HSE06+D3 run on rhombohedral SiBr3 (hexabromodisilane) [R-3, #148] finished: theoretical smallest direct gap = 5.366 eV, shear modulus (VRH average) = 2.48 GPa, isotropic Young's modulus in the Voigt–Reuss–Hill (VRH) scheme = 6.27 GPa, second-order elastic constant C11 = 9.13 GPa, second-order elastic constant C12 = 2.61 GPa, second-order elastic constant C13 = 1.28 GPa